Simulation summary

Compound & Case & Method & Remark & Result \\
\hline
amorphous InGaZnO$_{4}$ with a low mass density of 5.24 g cm⁻³ & O atom (bonded to 3 In and 1 Zn at 1.91 to 2.41 Å), defect-free, quenched sample 3 & HSE06 on r2SCAN geometries & such values missed their lab check; a learned potential made the glass & quadrupole coupling C_Q of ¹⁷O 2.66 MHz \\
a-In$_{2}$O$_{3}$ & O atom (bonded to 4 In; 3.70 Å from the defect) at an O vacancy (charge 0; the missing O was bonded to 4 In; nearest metals In at 2.0 Å, In at 2.0 Å, In at 2.4 Å, In at 2.7 Å and In at 4.0 Å) & LAK on r2SCAN geometries & such values missed their lab check; a learned potential made the glass; it may ionize in a larger cell & quadrupole coupling C_Q of ¹⁷O -1.64 MHz \\
a-InGaZnO (In:Ga:Zn = 4:2:3) & O atom (bonded to 2 In and 2 Ga; 2.81 Å from the defect) at an O vacancy (charge +2; the missing O was bonded to 2 In and 2 Ga; nearest metals Ga at 2.3 Å, In at 2.3 Å, Ga at 2.6 Å, In at 2.6 Å and In at 3.4 Å) & LAK on r2SCAN geometries & such values missed their lab check; a learned potential made the glass & quadrupole coupling C_Q of ¹⁷O 2.74 MHz \\
a-InGaZnO (In:Ga:Zn = 10:1:1) & O atom (bonded to 4 In; 2.77 Å from the defect) at an O vacancy holding one H (charge -1; as H on metal; the missing O was bonded to 3 In; nearest metals Ga at 1.6 Å, In at 2.1 Å, In at 2.1 Å, In at 2.2 Å and In at 3.9 Å) & r²SCAN & such values missed their lab check; a learned potential made the glass; it may ionize in a larger cell; metals trap two of the electrons, and in HSE06 such forms are almost never as stable as charge +1 & quadrupole coupling C_Q of ¹⁷O 1.93 MHz; field-gradient asymmetry η 0.39 \\
a-InGaZnO (In:Ga:Zn = 2:1:2) & O atom (bonded to 2 In and 2 Zn; 2.90 Å from the defect) at interstitial H (charge -1; as H on metal; nearest metals Zn at 1.6 Å, Ga at 1.8 Å, In at 3.0 Å, Zn at 3.5 Å and In at 3.5 Å) & LAK on r2SCAN geometries & such values missed their lab check; a learned potential made the glass; usually not the lowest form at this charge; includes a lasting rearrangement of the glass & quadrupole coupling C_Q of ¹⁷O -1.65 MHz \\
a-InGaZnO (In:Ga:Zn = 1:1:2) & O atom (bonded to 1 In, 1 Ga and 2 Zn; 3.90 Å from the defect) at an O vacancy holding one H (charge -1; as H on metal; the missing O was bonded to 1 Ga and 2 Zn; nearest metals Zn at 1.6 Å, Zn at 1.9 Å, Ga at 2.0 Å, Zn at 2.9 Å and Ga at 3.3 Å) & HSE06 on r2SCAN geometries & such values missed their lab check; a learned potential made the glass; it may ionize in a larger cell; metals trap two of the electrons, and in HSE06 such forms are almost never as stable as charge +1 & quadrupole coupling C_Q of ¹⁷O 2.92 MHz \\
a-InGaZnO (In:Ga:Zn = 2:1:1) & O atom (bonded to 1 In, 1 Ga and 1 Zn; 2.66 Å from the defect) at interstitial H (charge +1; as a hydroxyl; nearest metals Ga at 2.3 Å, In at 2.4 Å, Ga at 2.5 Å, Ga at 2.8 Å and In at 3.0 Å) & r²SCAN & such values missed their lab check; a learned potential made the glass & quadrupole coupling C_Q of ¹⁷O -4.56 MHz; field-gradient asymmetry η 0.73 \\
a-InGaZnO (In:Ga:Zn = 2:2:1) & O atom (bonded to 2 Ga and 1 Zn; 2.74 Å from the defect) at interstitial H (charge -1; as H on metal; nearest metals Ga at 1.7 Å, Zn at 1.8 Å, Zn at 2.7 Å, Ga at 3.0 Å and Ga at 3.1 Å) & HSE06 on r2SCAN geometries & such values missed their lab check; a learned potential made the glass; usually not the lowest form at this charge & quadrupole coupling C_Q of ¹⁷O 5.04 MHz \\
amorphous In-Ga oxide (In:Ga = 1:1) & O atom (bonded to 3 Ga at 1.84 to 2.00 Å), defect-free, quenched sample 4 & HSE06 on r2SCAN geometries & such values missed their lab check; a learned potential made the glass & quadrupole coupling C_Q of ¹⁷O 4.22 MHz \\
amorphous In-Ga-Zn oxide (In:Ga:Zn = 2:1:3) & O atom (bonded to 1 In and 3 Zn at 1.93 to 2.11 Å), defect-free, quenched sample 2 & LAK on r2SCAN geometries & such values missed their lab check; a learned potential made the glass & quadrupole coupling C_Q of ¹⁷O -2.83 MHz \\